Compound; Case; Theory; Remark; Result
reaction [Ru(H2O)6]³⁺ + C5HF6O2⁻ ⇌ [Ru(C5HF6O2)(H2O)4]²⁺ + 2 H2O in aqueous solution; ligand, in any protonation state: hexafluoroacetylacetonate; ωB97M-V/SMD//B3LYP-D4 with no outer waters; "this method missed its lab check; the method's mean absolute error on like measurements is 8.1 log units"; "lg K for complex formation at 25 °C 14.4; standard Gibbs free energy of reaction at 25 °C -82.3 kJ mol⁻¹"
aqueous equilibrium [Ni(H2O)6]²⁺ + C10H12N2O8⁴⁻ ⇌ [Ni(C10H12N2O8)(H2O)]²⁻ + 5 H2O; ligand, in any protonation state: ethylenediaminetetraacetate; ωB97M-V/SMD//B3LYP-D4 with 12 explicit outer waters; "this method missed its lab check; the method's mean absolute error on like measurements is 1.8 log units; a species may have a lower form"; "lg K for complex formation at 25 °C 32.8; standard Gibbs free energy of reaction at 25 °C -187.4 kJ mol⁻¹"
aqueous complexation of [Fe(C6H4O2)(H2O)4]⁺ by C6H4O2²⁻ yielding [Fe(C6H4O2)2(H2O)2]⁻ + 2 H2O; ligand, in any protonation state: catecholate; ωB97M-V/SMD//B3LYP-D4 with 12 explicit outer waters; "this method missed its lab check; the method's mean absolute error on like measurements is 1.8 log units; a ligand is largely a radical, so the oxidation state is only formal"; "lg K for complex formation at 25 °C 20.3; standard Gibbs free energy of reaction at 25 °C -115.8 kJ mol⁻¹"
the aqueous equilibrium [MoF3(H2O)3] + F⁻ ⇌ [MoF4(H2O)2]⁻ + H2O; -; PBE0-D3(BJ)/SMD//B3LYP-D4 with no outer waters; "the same calculation in ωB97M-V/SMD missed its lab check; the method's mean absolute error on like measurements is 8.8 log units"; lg K for complex formation at 25 °C 13.1
the aqueous equilibrium [Pb(NH3)4(H2O)]²⁺ + NH3 ⇌ [Pb(NH3)5]²⁺ + H2O; -; ωB97M-V/SMD//B3LYP-D4 with no outer waters; "this method missed its lab check; the method's mean absolute error on like measurements is 8.1 log units"; "lg K for complex formation at 25 °C -0.2; standard Gibbs free energy of reaction at 25 °C 1.2 kJ mol⁻¹"
the aqueous equilibrium [Ca(H2O)9]²⁺ + C6H5O7³⁻ ⇌ [Ca(C6H5O7)(H2O)5]⁻ + 4 H2O; ligand, in any protonation state: citrate; ωB97M-V/SMD//B3LYP-D4 with no outer waters; "this method missed its lab check; the method's mean absolute error on like measurements is 8.1 log units"; "lg K for complex formation at 25 °C 16.8; standard Gibbs free energy of reaction at 25 °C -95.9 kJ mol⁻¹"
reaction [Bi(H2O)8]³⁺ + HO2⁻ ⇌ [Bi(H2O2)(OH)(H2O)4]²⁺ + 3 H2O in aqueous solution; ligand, in any protonation state: peroxide; r2SCAN-D4/SMD//B3LYP-D4 with no outer waters; "the same calculation in ωB97M-V/SMD missed its lab check; the method's mean absolute error on like measurements is 8.8 log units"; lg K for complex formation at 25 °C 18.0
conversion of [Co(H2O)6]²⁺ to the neutral complex [Co(SO3)(H2O)5] in aqueous solution by uptake of SO3²⁻ and loss of H2O; ligand, in any protonation state: sulfite; PBE0-D3(BJ)/SMD//B3LYP-D4 with 12 explicit outer waters; "the same calculation in ωB97M-V/SMD missed its lab check; the method's mean absolute error on like measurements is 2.2 log units"; lg K for complex formation at 25 °C 7.5
the aqueous equilibrium [Mn(NH2OH)(H2O)5]²⁺ + NH2OH ⇌ [Mn(NH2OH)2(H2O)4]²⁺ + H2O; ligand, in any protonation state: hydroxylamine; r2SCAN-D4/SMD//B3LYP-D4 with 12 explicit outer waters; "the same calculation in ωB97M-V/SMD missed its lab check; the method's mean absolute error on like measurements is 1.9 log units"; lg K for complex formation at 25 °C 0.6
complexation equilibrium [Zn(H2O)6]²⁺ + C6H5O3⁻ ⇌ [Zn(C6H5O3)(H2O)4]⁺ + 2 H2O in water; ligand, in any protonation state: maltolate; r2SCAN-D4/SMD//B3LYP-D4 with no outer waters; "the same calculation in ωB97M-V/SMD missed its lab check; the method's mean absolute error on like measurements is 8.8 log units"; lg K for complex formation at 25 °C 14.5
aqueous complex formation ([Zn(H2O)6]^2+ + CHN4^- = [Zn(CHN4)(H2O)5]^+ + H2O); ligand, in any protonation state: tetrazolate; ωB97M-V/C-PCM//B3LYP-D4 with no outer waters; the same calculation in ωB97M-V/SMD missed its lab check; lg K for complex formation at 25 °C 6.8
[Zn(C2H3N3)(H2O)5]²⁺ + C2H3N3 ⇌ [Zn(C2H3N3)2(H2O)4]²⁺ + H2O in water; ligand, in any protonation state: 1,2,4-triazole; r2SCAN-D4/SMD//B3LYP-D4 with 12 explicit outer waters; "the same calculation in ωB97M-V/SMD missed its lab check; the method's mean absolute error on like measurements is 1.9 log units"; lg K for complex formation at 25 °C 0.8